Simulation summary

Crystal  Symmetry  System  Theory  Remark  WF [eV]
rhombohedral CuAl₄  R3̄m, #166  (101̄1) facet, thickness t = 4.9 Å  HSE06  -  4.22
tetragonal Co₂PtAl₃  P4/mmm, #123  (101) facet, thickness t = 10.7 Å  HISS  -  3.72
FePdSb4  P21/c  (010) surface, 9.5 Å film  TM  doubtful: the cells may differ in a second way, such as a distortion that only some of them made, so their differences needn't come from the stated change  4.38
orthorhombic Au₃Ga₂Al  Pmmn, #59  (001) facet, thickness t = 15.7 Å  r2SCAN  -  4.19
LaYBi  P4/nmm  (100) surface, 6.9 Å film  LDA  -  3.33
PtTa₂S₄Se₂  -  P substitutional on Se in a sheet, substitution level 1/10  PBEsol  doubtful  5.23
YNi4Ga2Al  R-3m  (11-20) surface, 10.0 Å film  HISS  -  4.37
Co2CuSn4  R-3m  (10-11) surface, 3.5 Å film  vdW-DF-C09  -  4.21